Simulation summary

According to rev-vdW-DF2, SiCl2CH3 adsorbed on the (111) facet of CoSi2 with Si as the terminating layer (remark: this method missed its lab check) has a ΔE_form (ref. CH4(g), SiH4(g), HCl(g), H2(g)) of -2.48 eV.